Calculated properties

formula, symmetry, system, functional, remark, result
"amorphous mixed oxide of indium, gallium and zinc in the atomic proportions 5:1:3", -, "O atom (bonded to 1 In, 2 Ga and 1 Zn at 1.90 to 2.27 Å), undefected host, quenched structure no. 2", r²SCAN, such values missed their lab check; a learned potential made the glass, C_Q (e²qQ/h) of ¹⁷O 3.06 MHz; EFG asymmetry parameter η 0.70
IGZO, P2/m, "N–F defect pair (N_O–F_O), ordered cation arrangement, most stable geometry at each charge q", HSE06, the pair may not be bound; its two charges lie on unlike sites or axes; not checked against measurements, "transition level (3+/+) above E_v 0.53 eV; shift per unit pressure of the (+3/+1) defect level measured from the valence band edge, E_T − E_V -41 meV/GPa; pressure coefficient of the energy separation from the (+3/+1) level up to the CBM 64 meV/GPa"
aqueous [Au(C3H4N2)(OH)], -, "linear, singlet, ligand bound by 1 ring N, protonated at ring N; ligand, in any protonation state: pyrazole", B3LYP-D4/C-PCM with 12 explicit outer waters, -, average Au–N(ring) bond length 2.021 Å; mean Au–O(hydroxo) distance 2.015 Å; count of donated hydrogen bonds to outer-sphere water 2; number of solute–outer water hydrogen bonds with the solute as acceptor 2
single Sb atom on freestanding monolayer 1H-TaS2 with an O_S substitutional defect in the upper face, -, saddle-point geometry for through-sheet diffusion, rev-vdW-DF2, -, structural deformation energy of the sheet 5.80 eV
otherwise adsorbate-free Si(001)-(2×1) capped by one monolayer of Ge, -, "reaction SiH2* → SiH* + H* (decomposition of an adsorbed fragment; the group's H moves to a surface Ge atom that is bonded to its site) bridging neighbouring atoms of two dimers in one row (Ge and Ge), surface supercell of 2.36 nm²", transition-state theory on r2SCAN+rVV10, this method missed its lab check on barriers; the reference surface relaxed to a lower form, base-10 logarithm of the barrier-crossing rate constant in s⁻¹ at 400 °C 4.5; base-10 logarithm of the barrier-crossing rate constant in s⁻¹ at 600 °C 6.5; base-10 logarithm of the barrier-crossing rate constant in s⁻¹ at 800 °C 7.8; base-10 logarithm of the barrier-crossing rate constant in s⁻¹ at 1000 °C 8.7
low quartz (silica), -, "O–Zr defect pair (O_i–Zr_Si), charge +2, spin 1, about C1 symmetry, nucleus: Zr with 5 O at 1.89 to 2.36 Å, part of the defect, 3.45 Å from the atom with the most spin", PBEsol on HSE06 geometries, the isotropic part is numerically unsure by about 3 MHz; the isotropic part lacks core polarization, ⁹¹Zr isotropic hyperfine coupling constant 0.95 MHz
orthorhombic tantalum(V) nitride, -, As interstitial, DD-RSH-CAM, a lower state may be missing; a further charge may be stable; this method missed its lab check, q_max (stable charge states) 3 e
"amorphous mixed oxide of indium, gallium and zinc in the atomic proportions 3:1:2", -, "H atom (neighbours In at 1.84 Å (which has 4 O), In at 2.25 Å (3 O); nearest O at 2.70 and 2.95 Å) at an O vacancy holding one H (charge 0; as H on metal; the missing O was bonded to 3 In; nearest metals In at 2.0 Å, In at 2.2 Å, In at 2.4 Å, Zn at 3.4 Å and Zn at 3.5 Å)", LAK on r2SCAN geometries, a learned potential made the glass; it may ionize in a larger cell; this form is never the stable one in HSE06, spin-up minus spin-down s-electron count in the atomic PAW sphere 0.013 electrons
"a 3-atom Cu cluster on Ru(0001), with a full layer of H in fcc hollows", -, "lowest form found, unreacted with the surface", RPBE, the same calculation in r2SCAN+rVV10 missed its lab check; rests on an intact structure that is metastable against reacting with the surface, energy to remove one atom from the cluster as an isolated adatom 0.83 eV
amorphous In-Zn oxide (In:Zn = 1:2), -, "O atom (bonded to 2 In and 2 Zn; 2.43 Å from the defect) at an O vacancy (charge +2; the missing O was bonded to 3 In and 2 Zn; nearest metals Zn at 2.2 Å, In at 2.4 Å, In at 2.4 Å, Zn at 2.4 Å and In at 2.6 Å)", LAK on r2SCAN geometries, such values missed their lab check; a learned potential made the glass, C_Q (e²qQ/h) of ¹⁷O -1.57 MHz
Pd3Si-terminated Fe2P-type Pd2Si(0001) / 4 atomic planes of hcp Ru(0001) / Pd3Si-terminated Fe2P-type Pd2Si(0001) junction, -, "stack listed bottom to top, 3:19:3 surface unit cells, maximum strain 3.3%, twist between close-packed rows of successive crystals 3° then 3°, leads aligned", r2SCAN + Landauer transport, this method missed its lab check on sharp joins of pure metals; an idealized interface; may not be converged; a lower structure may exist, RA product 3.74 fΩ m²; mean probability of electron backscattering at the interface 64.9 %; specific Landauer conductance (per unit area) 0.1734 ×10¹⁵ S/m²
gas-phase reaction Al(iPrCp)3 → Al(iPrCp)2 + iPrCp, -, -, r2SCAN-D4//PBE0-D3(BJ), not checked against measurements, DH_298 (bond dissociation enthalpy) 254.7 kJ mol⁻¹
AlTi2N, P6_3/mmc, "vacancy-assisted Ru migration, Al-site substitutional–vacancy pair, vacancy also on the Al site", r²SCAN, not checked against measurements; activation energies built on it missed their lab check, "activation energy for migration within the (001) plane 0.91 eV; peak energy of the highest impurity–vacancy exchange step, measured from the most strongly bound impurity–vacancy pair 0.91 eV"
surface reaction Si2H6(ads) + Cl(ads) → SiH3SiH2(ads) + HCl(ads) on Si-terminated IrSi(011) (lattice parameters b < a < c), -, -, rev-vdW-DF2, not checked against measurements; an adsorbate has partly split, "reaction energy E_rxn, non-interacting separate adsorbates -0.66 eV"
β-silicon nitride, -, "P-on-Si substitution, M_tot = 0 μ_B at q = +1, M_tot = 1 μ_B at q = 0", DD-r2SCAN + one-dimensional multiphonon theory with HSE06 coupling, "one charge is never the lowest (negative U); the carrier changes its orbital on the way; from an extrapolated curve; near or past the s-wave limit, so it only shows fast capture; such values missed their lab check badly, and real capture can be far faster", "electron capture cross-section σ_n at 300 K via direct multiphonon emission, defect charge q = +1 before capture 7.1e-13 cm²"
aqueous dissociation ([Cu(NH3)2(H2O)4]^2+ = [Cu(NH3)2(OH)(H2O)2]^+ + H2O + H^+), -, -, LC-ωPBE-D3(BJ)/SMD//B3LYP-D4 with no outer waters and a literature proton hydration energy, the same calculation in ωB97M-V/SMD missed its lab check; the method's mean absolute error on like measurements is 4.1 log units, pKa (25 °C) 7.6
dissociation of adsorbed CH3N(CH2)CH3 into adsorbed CH3N(CH)CH3 and H on the Al/Ni-terminated NiAl(110) surface, -, -, rev-vdW-DF2, not checked against measurements, "reaction energy E_rxn, non-interacting separate adsorbates 0.22 eV"
bare Co(0001), -, "surface Co atom (bonded to H and 9 Co; level with the adsorbate-free surface's top heavy atom; one of 2 alike) beside reacted BuSH (split into C4H9S (on Co) and H (on Co)), coverage 1.19 per nm²", r2SCAN ΔSCF on r2SCAN+rVV10 geometries, "its lab check passed, but had no case like this; other products may be lower; about the mean of a spin-split line", XPS chemical shift of Co 2p3/2 from the substrate component -0.07 eV; Co 2p3/2 BE shift from the substrate line (initial-state part only) -0.09 eV; final-state contribution to the Co 2p3/2 core-level shift relative to the substrate peak 0.02 eV
the aqueous cleavage of the Si-Ge bond of Si(GeH3)F2-GeH3 (a cluster model of SiGe) by F⁻, -, "3 further explicit waters, etchant at 1 mol/L, associative path", LC-ωPBE-D3(BJ)/SMD//B3LYP-D4, "this method missed its lab check; no saddle was found, so a constrained structure stands in for it", "ΔG_TS1 relative to the sum of the isolated reactants (Si–F bond making, T = 25 °C) 33.9 kJ mol⁻¹"
"amorphous mixed oxide of indium, gallium and zinc in the atomic proportions 4:1:1", -, hydroxyl's O at interstitial H (charge +1), LAK with a full core hole on r2SCAN geometries, such values missed their lab check; a learned potential made the glass; some sites aren't minima in HSE06; some sites include a lasting rearrangement of the glass, "mean of 16 site-resolved O K-edge NEXAFS onsets (threshold of 0.25 Mb, spectra broadened by 1 eV and calibrated to the experimental peak of ZnO) 533.33 eV; lowest site-resolved O K-edge NEXAFS onset (16 sites, threshold of 0.25 Mb, spectra broadened by 1 eV and calibrated to the experimental peak of ZnO) 532.81 eV; onset energy E_onset of the O K absorption edge at 0.25 Mb (largest of 16 site values, 1 eV broadening, calibrated against the measured ZnO peak) 533.97 eV; 1σ width of the distribution of O K-edge absorption onset energies over 16 sites 0.30 eV; site-averaged O K-edge XANES onset energy (3 sites with 2 In nearest neighbors, 0.25 Mb cross-section criterion, 1 eV broadening, energy scale aligned with the measured ZnO peak) 533.01 eV; mean O K-edge onset energy of the 5 sites coordinated by 2 In and 1 Zn (at a cross section of 0.25 Mb, 1 eV broadening, aligned to the experimental ZnO peak) 533.30 eV"
gas-phase reaction InF3(CO) → InF3 + CO, -, -, ωB97M(2)//PBE0-D3(BJ), this method missed its lab check, DH_298 (bond dissociation enthalpy) 47.2 kJ mol⁻¹
"Si(111) capped by a monolayer of F, one on each topmost Si", -, "etch step (*Si)3Si• + COF2(g) → (*Si)3SiF + COF(g) (the dangling bond taking F from COF2), cell area 1.15 nm²", HSE06-D3(BJ)//r2SCAN+rVV10, not checked against measurements, "initial-state adsorption energy E_ads (negative values indicate binding) -0.25 eV; reaction energy from the separated reactants to the separated products -0.25 eV; energy of reaction from the isolated reactants to the adsorbed products, without desorption -0.36 eV; desorption energy of the volatile product 0.12 eV"
interfacial C at coincident Cu(111)/w-AlN(000-1) (N-terminated), -, "0.72 nm² of interface per solute atom, surface cell ratio 13:9, relative rotation 13.9°, residual AlN strain -2.2% / -2.2%", r²SCAN, "this method missed its lab check; an idealized interface, with no sites tried inside the AlN; may not be fully relaxed; the conductor would break within itself first; the fracture surfaces are metastable; includes a transfer of charge that parted faces wouldn't have", "Rice-Wang ΔW_sep per solute, solute retained on the cleaved AlN surface (< 0 embrittling) -3.28 eV; solute effect on work of separation, ΔW_sep per unit area, solute on the AlN cleavage surface -0.73 J m-2"
gas-phase reaction LaH3 + H2O → LaH2(OH) + H2, -, -, PBE0-D3(BJ), -, imaginary frequency of the transition state (absolute value) 593 cm^-1; O-H distance of the breaking bond at the TS 1.124 Å; La-H distance of the breaking bond at the TS 2.267 Å; internuclear distance of the partially formed H-H bond in the activated complex 1.184 Å; TS La-O bond distance (bond being made) 2.394 Å